DFT results

- SrPd12Si6 [R-3m]: DFT-r2SCAN unscreened plasma energy of free electrons 3.14 eV, least unscreened plasma energy over polarisations 3.06 eV, lowest plasmon 17.15 eV, plasmonic quality −ε1/ε2 at 633 nm 0.04, sunlight absorbed by an opaque piece 44 %, daylight through a 10 nm film 29 %
- In1 La1 Mg1 Y1 [F-43m, #216]: DFT-r2SCAN unscreened plasma energy of free electrons 2.53 eV, lowest plasmon 11.62 eV, sunlight absorbed by an opaque piece 43 %, daylight through a 10 nm film 20 %, mean interband ε2 from 800 to 2500 nm 30
- Ag3 La1 [Cmcm, #63]: DFT-r2SCAN unscreened plasma energy of free electrons 4.05 eV, least unscreened plasma energy over polarisations 2.76 eV, lowest plasmon 9.34 eV, plasmonic quality −ε1/ε2 at 633 nm 0.65, sunlight absorbed by an opaque piece 37 %, daylight through a 10 nm film 36 %
- Pd8Si2S [C2/m]: DFT-r2SCAN unscreened plasma energy of free electrons 3.98 eV, least unscreened plasma energy over polarisations 3.01 eV, lowest plasmon 17.22 eV, plasmonic quality −ε1/ε2 at 633 nm 0.08, sunlight absorbed by an opaque piece 42 %, daylight through a 10 nm film 26 %